CuSnSi$_{3}$As$_{3}$ (Cm) was studied in DFT (r2SCAN), where its magnetic moment equals 0.00 μ_B/atom. Within DFT (r2SCAN), the ruthenium tungsten oxide RuW$_{2}$O$_{6}$ (P4$_{2}$/mnm) is found to have a magnetic moment of 0.00 μ_B/atom. In$_{4}$O$_{5}$(NO$_{3}$)$_{2}$ (P2/c) was studied in rev-vdW-DF2, where its magnetic moment equals 0.00 μ_B/atom. Within r2SCAN+U, the potassium sodium molybdenum oxide KNaMo$_{3}$O$_{10}$ (Pnma) is found to have a magnetic moment of 0.00 μ_B/atom. Mg15PtHf16N32 (P-4m2) was studied in r2SCANh, where its magnetic moment equals 0.00 μ_B/atom. ordered InSb$_{0.25}$As$_{0.25}$P$_{0.5}$ (I$\bar{4}$2m) was studied in r2SCAN+rVV10, where its magnetic moment equals 0.00 μ_B/atom. Within r2SCAN+rVV10, PdSiSe (Pca2$_{1}$) is found to have a magnetic moment of 0.00 μ_B/atom. Within DFT (r2SCAN), the calcium hafnium germanide Ca$_{2}$Hf$_{3}$Ge$_{4}$ (Pnma) is found to have a magnetic moment of 0.00 μ_B/atom. the lanthanum tin oxide La$_{2}$SnO$_{5}$ (Pnma) was studied in hybrid DFT (HSE06), where its magnetic moment equals 0.00 μ_B/atom. Within DFT (r2SCAN), Ta$_{3}$CoGe$_{2}$C (Fd$\bar{3}$m) (remark: the magnetic order is undecided) is found to have a magnetic moment of 0.13 μ_B/atom. Within r2SCAN+rVV10, Ni$_{3}$Al$_{2}$GeSe$_{4}$ (P6$_{3}$/mmc) is found to have a magnetic moment of 0.00 μ_B/atom. Within DFT (r2SCAN), Hf$_{6}$Ti$_{6}$CuC$_{4}$N$_{6}$ (Pm) is found to have a magnetic moment of 0.00 μ_B/atom. ordered In$_{0.8}$Ga$_{0.2}$As (I$\bar{4}$) was studied in hybrid DFT (HSE06), where its magnetic moment equals 0.00 μ_B/atom. ordered Na$_{0.5}$Li$_{0.5}$Te$_{0.5}$S$_{1.5}$ (P2$_{1}$/c) was studied in DFT (r2SCAN), where its magnetic moment equals 0.00 μ_B/atom. Within r2SCAN+rVV10, B$_{4}$AsP$_{3}$ (P3m1) is found to have a magnetic moment of 0.00 μ_B/atom. LiBaLaWO6 (P31c) was studied in hybrid DFT (HSE06), where its magnetic moment equals 0.00 μ_B/atom.